Computed values

According to r²SCAN+rVV10, the band of the bend of SiH bonded to three Si (mixed with the twist of SiH2 bonded to C and Si; 5 modes per cell) at the reacting site before the step SiH2CH3* → SiH* + CH4(g) (at two bonded surface atoms (Si-SiH2CH3 and Si-H)) on Si(110) covered with hydrogen except at the reacting site (in-plane cell area of 1.3 nm²) has an intensity-weighted harmonic frequency ΣI_iω_i/ΣI_i of 624 cm⁻¹ and a harmonic band position after H → D exchange of 466 cm⁻¹.
According to HSE06, Cu on Sn's site in rutile SnO2 (P42/mnm) (in its lowest form at each charge) (remark: the spin is unsure; the supercell may bias an open shell's anisotropy; not checked against measurements) has a Fermi level above E_V at which the stable charge state changes between 0 and -1, for a hydrostatic volume change of -1.5% of 0.746 eV, a Fermi level above E_V at which the stable charge state changes between 0 and -1, for a hydrostatic volume change of +1.5% of 0.761 eV, a Fermi level above E_V at which the stable charge state changes between 0 and -1, with -2% biaxial strain in the (001) plane of 0.784 eV, a Fermi level above E_V at which the stable charge state changes between 0 and -1, with +2% biaxial strain in the (001) plane of 0.731 eV, a Fermi level above E_V at which the stable charge state changes between 0 and -1, at -1% strain under uniaxial stress along [100] of 0.759 eV and a Fermi level above E_V at which the stable charge state changes between 0 and -1, at +1% strain under uniaxial stress along [100] of 0.753 eV.
At the optB88-vdW//rev-vdW-DF2 level, the step MoCl5* + H* → MoCl4* + HCl* on Mo(321) with a preadsorbed H coverage of 10.8 nm⁻² (in-plane cell area 1.11 nm²) (remark: the same calculation in rev-vdW-DF2 missed its lab check on clean surfaces' barriers; the layer rearranges into a higher form than its reference, and a lower one may exist; it may split as it lands; only an estimate, as no saddle converged) shows an E_TS − E_IS, with the reactants adsorbed separately as the initial state of 1.51 eV.
According to PBE0-D3(BJ)//ωB97X-D3(BJ), the electron-induced dipolar dissociation of gaseous FeOF into O⁻ and FeF⁺ (remark: not checked against measurements; a ground state's spin is unsure) has a thermodynamic threshold energy at 0 K of 11.16 eV.
According to r2SCAN, an In atom (with a share of the trapped electrons; neighbours O at 2.15, 2.23 and 2.40 Å; nearest metal Zn at 2.63 Å; 3.1 Å from the defect) at interstitial H (charge -1; as a hydroxyl; nearest metals Zn at 2.4 Å, Zn at 2.5 Å, Zn at 2.6 Å, In at 3.1 Å and Ga at 3.3 Å) in a-InGaZnO4 at a low density of 5.24 g/cm³ (remark: not checked against measurements; a learned potential made the glass; metals trap two of the electrons, and in HSE06 such forms are almost never as stable as charge +1; includes a lasting rearrangement of the glass; without the cell's charged background, about 0.2 eV higher per unit of positive charge; with the core hole its sign may differ) has an initial-state contribution to the In 1s binding energy shift from the average over In atoms in the defect-free film of 0.41 eV and an In 1s binding energy shift in the initial-state approximation, relative to the same atom without the defect of 0.60 eV.
According to transition-state theory on optB88-vdW//r²SCAN+rVV10, the reaction Ru(EtCp)(dmpd) → C14H19Ru* + H* (by C-H scission; Ru(EtCp)(dmpd) = (2,4-dimethylpentadienyl)(ethylcyclopentadienyl)ruthenium) at a full inhibitor layer of aniline (bound by aniline → C6H6N* + ½ H2; 1.9 per nm²) on Ru (0001), bare (cell footprint 1.57 nm², gas pressure set to 10 Pa) (remark: not checked against measurements; assumes that the H is carried off; with estimated vibrations) has a lg(r_net / s⁻¹) per site, competing pathways excluded, T = 150 °C of 4.2, a lg(r_net / s⁻¹) per site, competing pathways excluded, T = 250 °C of 4.1 and a lg(r_net / s⁻¹) per site, competing pathways excluded, T = 350 °C of 3.9.
At the scalar-relativistic r²SCAN level, the yttrium–palladium neutral-atom pair in isolation (most stable electronic state found, E = 0 for the dissociated atoms) (remark: not checked against measurements) shows an interaction energy ΔE_int at 0.7 Å of 884.7 eV, an interaction energy ΔE_int at 0.8 Å of 530.7 eV, an interaction energy ΔE_int at 0.9 Å of 315.4 eV, an interaction energy ΔE_int at 1 Å of 189.7 eV, an interaction energy ΔE_int at 1.1 Å of 115.9 eV and an interaction energy ΔE_int at 1.2 Å of 71.26 eV.
According to r²SCAN+rVV10, the reaction Si-N + H2O → Si-OH + H-N of one molecule with one Si-N bond in silicon-rich hydrogenated amorphous silicon nitride (SiN:H) with 13% H (modelled as Si52N56H16) (at one 1.78 Å bond picked for a low transition state, with the attacked Si bonded to 3 N and 1 Si, and the leaving N to 3 Si at angles of 103° and 113° to the bond, in the product) (remark: the glass is a bond-switching model) has a Bader effective charge of the Si being attacked of 2.54 e, an atoms-in-molecules (AIM) net charge of the leaving nitrogen of -2.00 e, an atoms-in-molecules (AIM) net charge of the molecule's oxygen of -1.45 e and a net atomic charge of the transferred H from Bader analysis of 0.46 e.
At the PBEsol level, wurtzite AlN with Hf on 6.25% of the cation sites and compensating vacancies on 2.08% of the cation sites ((0001) film at -3% biaxial strain, one quasi-random Al44Hf3N48 cell, single domain) (remark: not checked against measurements) shows a C11 of 388 GPa, a C12 of 174 GPa, a C13 of 114 GPa, a C33 of 383 GPa and a C44 of 85 GPa.
According to rev-vdW-DF2, SiH2I on Cu(111) (remark: this method missed its lab check) has a formation energy relative to SiH4(g), HI(g) and H2(g) of -1.78 eV.
At the r²SCAN ΔSCF on r²SCAN+rVV10 geometries level, a surface O atom (bonded to H, and to C of the adsorbate; donating an H bond to O; 0.5 Å above the adsorbate-free surface's top heavy atom) beside reacted HNCO (turned into CH2NO2 (with OH from the slab, on Si)) on α-cristobalite SiO2(101) surface with 4.9 single silanol groups per nm² (at a coverage of 0.61/nm²) (remark: its lab check passed, but had no case like this; other products may be lower) shows an O 1s binding energy (referenced to the vacuum level of the adsorbate-free surface, calibrated to one measured line) of 539.56 eV, an O 1s BE shift from the substrate signal of 1.59 eV, an O 1s BE shift from the substrate line (initial-state part only) of 1.19 eV and a relaxation contribution to the O 1s chemical shift with respect to the substrate peak of 0.40 eV.
At the B2GP-PLYP-D3(BJ)//ωB97X-D3(BJ) level, the gas-phase dissociative electron attachment e⁻ + CH2C≡CH → C2H + CH2⁻ (parent molecule: propargyl radical) (remark: not checked against measurements) shows a thermodynamic threshold energy at 0 K of 5.78 eV.
At the RPBE level, the exchange of a host Al atom with a neighboring Al vacancy in intermetallic Al5W (P6322) (2b → 2d atomic jump on the aluminum sublattice, length 2.81 Å, vector (0.33, 0.67, 0) in units of the cell vectors) (remark: not checked against measurements) shows an energy barrier E_b of 0.34 eV and a migration energy of the reverse jump, E_m,rev of 0.51 eV.
At the rev-vdW-DF2//r²SCAN+rVV10 level, the reaction N-BCl2* + NH3 → N-BCl(NH2)* + HCl (co-reactant's ligand exchange; following N-H* + BCl3 → N-BCl2* + HCl; the grafted B is bonded to one NH of the surface) on β-Si3N4(0001) with 6.0 NH2 and 6.0 NH per nm² (1.50 nm² cell) (remark: r2SCAN+rVV10 missed its lab check on barriers) shows a surface reaction barrier from the adsorbed reactant, E_act of 0.33 eV, an apparent barrier referenced to separated reactants of -0.48 eV, a reverse activation barrier measured from the adsorbed final state of 0.66 eV and an energetic span of the reaction path, desorption included (largest rise from any state to a later one) of 1.09 eV.
At the PBEsol level, molybdenum atoms randomly occupying hafnium lattice sites in hafnium nitride (HfN) (Fm-3m) (6% of Hf sites, equivalent to 2.9 per 100 total lattice sites) shows a root mean square deviation (RMSD) of atomic positions from the lattice sites of 0.04 Å and a largest principal strain against the perfect crystal at equal volume (in any cell, uncertain by up to 2 points) of 0.2 %.
According to PBEsol on HSE06 geometries, the F_i defect in bixbyite In2O3 (charge 0, spin 1/2, about C1 symmetry, nucleus: In with 6 O at 2.16 to 2.26 Å and 1 F at 2.17 Å, 2.17 Å from the atom with the most spin) (remark: the isotropic part lacks core polarization) has an isotropic part of the ¹¹⁵In hyperfine interaction of -74.8 MHz and an axial component of the ¹¹⁵In hyperfine tensor, (A∥ − a_iso)/2 of -0.81 MHz.
According to r²SCAN-D4//PBE0-D3(BJ), the gas-phase reaction HCOOH → CO2 + H2 (remark: not checked against measurements) has a ΔH_298K of reaction of -19.4 kJ/mol.
According to r²SCAN+rVV10//rev-vdW-DF2, CHOH(ads) → CH(ads) + OH(ads) on δ-Ni2Si(100) with Ni termination, axes b < a < c (remark: the same calculation in rev-vdW-DF2 missed its lab check) has an activation energy from the adsorbed reactant of 0.85 eV.
At the r²SCAN-D4/SMD//B3LYP-D4 level, the aq. reaction producing Si(OH)(NH2)3 + H2 from SiH(NH2)3 + H2O (1 M undissociated species in pure water, implicit solvent only) (remark: checked against only a few measurements) shows a Gibbs free energy change for the reaction at 25 °C of -94.3 kJ/mol.
At the PBEsol level, tetragonal (P42/nmc) Hf0.5Zr0.5O2 with Sc on 12.5% of the cation sites and compensating vacancies on 3.12% of the O sites (clamped to the polar phase's (111) plane at -2% biaxial strain, in its own lowest orientation, one quasi-random Hf14Zr14Sc4O62 cell) (remark: not checked against measurements) shows a short lattice constant of the pseudocubic cell of 5.044 Å, an intermediate pseudocubic lattice parameter of 5.047 Å and a longest pseudocubic lattice parameter of 5.116 Å.
According to r²SCAN+rVV10, HfCl4 adsorbed on a full inhibitor layer of bis(dimethylamino)dimethylsilane (bound by SiMe2(NMe2)2 + H* → SiC4H12N* + C2H7N; 1.8 per nm²), less one molecule per cell, on amorphous Al2O3 with 7.2 OH/nm² (A = 1.11 nm² per cell) (remark: one patch of a glass that a learned potential made; the slab has a lower form) has a shortest distance from the molecule's Hf to the surface's O of 2.21 Å, a shortest distance from the molecule's Cl to the surface's Al of 2.38 Å, a z-position of the precursor Hf relative to the top heavy atom of the undisturbed layer of -1.9 Å and a sum of the Bader net atomic charges over the adsorbed molecule of -0.19 e.
At the HSE06 level, N on O's site in amorphous In-Ga oxide (In:Ga = 1:1) (at an O site originally bonded to Ga at 1.81 Å, In at 2.05 Å, In at 2.21 Å) (remark: a learned potential made the glass; not checked against measurements, and a related check on crystals missed; one site in one model) shows a transition level ε(+/-) measured from the VBM of 1.81 eV.
According to r²SCAN+rVV10 with HSE06 band edges, the C_Sn defect in alpha-SnO (each chemical potential set to the energy per atom of the pure element) (remark: an unsure finite-size correction; not checked against measurements) has a defect formation energy with E_F halfway between the VBM and CBM of 4.26 eV and a stable charge state q at midgap E_F of 0.00 e.
At the optB88-vdW//rev-vdW-DF2 level, the reaction Ni(dmap)* → Ni(CH3N(CH3)CHCH(CH3)O)* + H* on Si-terminated NiSi2(111) (dmap: 1-dimethylamino-2-propoxide) (remark: this method puts whole depositions too far uphill) shows a ΔE_rxn (species adsorbed separately) of 0.45 eV.